Computed values

formula	space group	system	theory	result	measured
SnMg2Ge2O8	C2/m, #12	-	SevenNet-0 (machine-learned potential)	mean atomic volume 11.3 Å3/atom	-
double perovskite YNaCs2Br6	-	+1.6% equibiaxial strain in (001)	PET-OMat-S (machine-learned potential)	energy relative to the unstrained structure 1.759 meV per atom; ⟨σ∥⟩ (tension positive) 0.440 GPa	-
CdS	R3m, #160	-	sX-LDA	theoretical Eg^dir 1.747 eV	CdS (wurtzite, P63mc): band gap 2.5 eV
Au3AgSn3	Cm	+1% biaxial strain in the (100) plane	LDA	density of states N(E) averaged over approximately EF ± 0.2 eV 0.370 states/eV per atom	-
GaInSbAs	Pm, #6	-	LDA	E_form -0.16 eV atom⁻¹	-
TiAlO3	Pnma	+4.5% biaxial strain in the (001) plane	r²SCAN	longest Ti bond length in the first coordination shell 2.259 Å; out-of-plane strain normal to (001) -2.585 %	-
Mn6CrTi5	Immm, #71	under 5 GPa pressure	PBEsol	mean atomic volume 12.0 Å3/atom	-
Mn3Ga2Si	Cmmm	on the lattice of Mn3Al2Si	PBEsol	magnetic moment 1.02 μ_B/atom	-
ZnCdMg2S4	Cm, #8	ordered R3m structure	HSE06	cell parameter a 6.924 Å; b 3.998 Å; c 13.29 Å; density ρ 3.250 g/cm3; nearest-neighbor distance averaged over all atoms 2.424 Å	-
Cs2RbNbOF5	I4mm	+2% biaxial strain in the (100) plane, other dimensions held	TM	theoretical Eg 0.00 eV	-
HfMnCoRh	F-43m	-	rMS-RPBEl	theoretical Eg 0.00 eV	-
Sn3CdMg2O6	Cm, #8	+4.5% shear deformation between [100] and [010]	HSE06+D3	nearest-neighbor distance averaged over all atoms 2.054 Å; shortest Sn–neighbor distance in the first coordination shell 2.085 Å; longest Sn bond length in the first coordination shell 2.207 Å	-